Calculated properties

bare W(110), surface W atom (bonded to 10 W, and to 2 C and W of the adsorbate; level with the adsorbate-free surface's top heavy atom) beside the adsorbed product of the step W(CO)5* → W(CO)4* + CO* (earlier: W(CO)6 dissociates at its bond to CO), coverage 0.88 per nm² by PBEsol ΔSCF on r2SCAN+rVV10 geometries (remark: its lab check passed, but had no case like this; the product may have lower forms) => W 4f7/2 core-level binding energy (CLBE, Fermi-level reference, aligned to one measured peak) 31.23 eV, ΔBE(W 4f7/2) vs. the substrate peak -0.16 eV